Task: estimate the G₀W₀@r2SCAN result for Ra2ZrTiO6 (Fm-3m).
Answer: G₀W₀ valence-band complexity factor 1.9, assured p-type complexity factor calculated with G0W0 1.9 and assured valence-band density of states effective mass in the G0W0 approximation 1.72 m₀

Q: What does G₀W₀@r2SCAN give for Ga7AlSb4As4 (P2)?
A: The G₀W₀ valence-band complexity factor is 1.2, the G0W0 hole effective mass along the lightest direction is 0.30 m₀, the G₀W₀ quasiparticle hole mass in the direction of largest mass is 0.43 m₀, the assured p-type complexity factor calculated with G0W0 is 1.2 and the assured valence-band density of states effective mass in the G0W0 approximation is 0.40 m₀.

Q: What does G₀W₀@r2SCAN give for ordered Cd0.5Zn0.5Te (I-42d)?
A: The G₀W₀ valence-band complexity factor is 1.5, the G0W0 hole effective mass along the lightest direction is 0.48 m₀, the G₀W₀ quasiparticle hole mass in the direction of largest mass is 0.49 m₀, the assured p-type complexity factor calculated with G0W0 is 1.5 and the assured valence-band density of states effective mass in the G0W0 approximation is 0.62 m₀.

Q: What does G₀W₀@r2SCAN give for ordered Ge0.25Si0.75C (Pmn21)?
A: The G₀W₀ valence-band complexity factor is 1.7, the G0W0 hole effective mass along the lightest direction is 0.86 m₀, the G₀W₀ quasiparticle hole mass in the direction of largest mass is 1.42 m₀, the assured p-type complexity factor calculated with G0W0 is 1.7 and the assured valence-band density of states effective mass in the G0W0 approximation is 1.45 m₀.

Q: What does G₀W₀@r2SCAN give for Ra4ZrTi2SnO12 (R3m)?
A: The G₀W₀ valence-band complexity factor is 1.3, the assured p-type complexity factor calculated with G0W0 is 1.3 and the assured valence-band density of states effective mass in the G0W0 approximation is 1.33 m₀.

Task: estimate the G₀W₀@r2SCAN result for wurtzite BP.
Answer: G₀W₀ valence-band complexity factor 1.2, G0W0 hole effective mass along the lightest direction 0.41 m₀, G₀W₀ quasiparticle hole mass in the direction of largest mass 0.59 m₀, assured p-type complexity factor calculated with G0W0 1.2 and assured valence-band density of states effective mass in the G0W0 approximation 0.51 m₀

Task: estimate the G₀W₀@r2SCAN result for BiMgCdAlTe2 (R3m).
Answer: G₀W₀ valence-band complexity factor 5.2, G0W0 hole effective mass along the lightest direction 0.11 m₀, G₀W₀ quasiparticle hole mass in the direction of largest mass 27.34 m₀, assured p-type complexity factor calculated with G0W0 5.2 and assured valence-band density of states effective mass in the G0W0 approximation 0.47 m₀

Q: What does G₀W₀@r2SCAN give for CdGeP2 chalcopyrite?
A: The G₀W₀ valence-band complexity factor is 1.0, the G0W0 hole effective mass along the lightest direction is 0.22 m₀, the G₀W₀ quasiparticle hole mass in the direction of largest mass is 0.45 m₀, the assured p-type complexity factor calculated with G0W0 is 1.0 and the assured valence-band density of states effective mass in the G0W0 approximation is 0.33 m₀.